When orthorhombic NiZnGa in Pmmm is calculated with DFT-r2SCAN, the average QTAIM atomic volume of Ni is 13.0 Å^3, the average QTAIM atomic volume of Zn is 15.2 Å^3 and the average QTAIM atomic volume of Ga is 16.0 Å^3. We ran DFT-r2SCAN on tetragonal Hf2TiO6 in P4_2/mnm and found that its average QTAIM atomic volume of Hf is 9.9 Å^3, its average QTAIM atomic volume of Ti is 6.9 Å^3 and its average QTAIM atomic volume of O is 13.3 Å^3. We ran DFT-r2SCAN on rhombohedral MgPtF6 in R-3 and found that its average QTAIM atomic volume of Mg is 4.5 Å^3, its average QTAIM atomic volume of Pt is 12.0 Å^3 and its average QTAIM atomic volume of F is 13.6 Å^3. We ran r²SCAN+rVV10 on triclinic Rb2SnTe3 in P-1 and found that its average QTAIM atomic volume of Rb is 30.9 Å^3, its average QTAIM atomic volume of Sn is 26.2 Å^3 and its average QTAIM atomic volume of Te is 55.5 Å^3. We ran DFT-r2SCAN on orthorhombic Y6InS4 in Cmcm and found that its average QTAIM atomic volume of Y is 17.5 Å^3, its average QTAIM atomic volume of In is 43.9 Å^3 and its average QTAIM atomic volume of S is 27.1 Å^3. When FeAuBr5 in C2/c is calculated with r²SCAN+U+rVV10, the average QTAIM atomic volume of Fe is 12.7 Å^3, the average QTAIM atomic volume of Au is 23.7 Å^3 and the average QTAIM atomic volume of Br is 36.1 Å^3. When PbLuCuSe3 in Cmcm is calculated with DFT-r2SCAN, the average QTAIM atomic volume of Pb is 24.6 Å^3, the average QTAIM atomic volume of Lu is 14.3 Å^3, the average QTAIM atomic volume of Cu is 13.9 Å^3 and the average QTAIM atomic volume of Se is 29.5 Å^3. When orthorhombic Zr3RhAl3 in Cmcm is calculated with DFT-r2SCAN, the average QTAIM atomic volume of Zr is 17.0 Å^3, the average QTAIM atomic volume of Rh is 27.4 Å^3 and the average QTAIM atomic volume of Al is 17.1 Å^3. When monoclinic K2TlTeS in P2_1/m is calculated with r²SCAN+rVV10, the average QTAIM atomic volume of K is 22.6 Å^3, the average QTAIM atomic volume of Tl is 29.5 Å^3, the average QTAIM atomic volume of Te is 50.5 Å^3 and the average QTAIM atomic volume of S is 40.1 Å^3. When La4GeAsS2 in P2/m is calculated with r²SCAN+rVV10, the average QTAIM atomic volume of La is 23.1 Å^3, the average QTAIM atomic volume of Ge is 35.1 Å^3, the average QTAIM atomic volume of As is 34.4 Å^3 and the average QTAIM atomic volume of S is 30.2 Å^3. When La2RhGe2 in C2/m is calculated with DFT-r2SCAN, the average QTAIM atomic volume of La is 23.6 Å^3, the average QTAIM atomic volume of Rh is 22.8 Å^3 and the average QTAIM atomic volume of Ge is 24.6 Å^3. We ran r²SCAN+rVV10 on tetragonal KAlSiS4 in I-4 and found that its average QTAIM atomic volume of K is 20.1 Å^3, its average QTAIM atomic volume of Al is 5.3 Å^3, its average QTAIM atomic volume of Si is 6.4 Å^3 and its average QTAIM atomic volume of S is 35.4 Å^3.